O diffusion along the Σ11 (332)[1-10] symmetric tilt grain boundary in fcc Cu
functional: PBEsol
remark: the same calculation in r2SCAN missed its lab check
segregation energy from its most stable site in bulk Cu (negative if bound): -1.06 eV

phosphorus diffusion along the coincidence-site-lattice interface between copper (111) and nitrogen-terminated TiN(111), surface cell ratio 4:3, misorientation 30°, ε1 = -2.4% and ε2 = -2.4% in TiN
functional: RPBE
remark: the same calculation in r2SCAN missed its lab check; an idealized interface
segregation energy from its most stable site in bulk Cu (negative if bound): -0.23 eV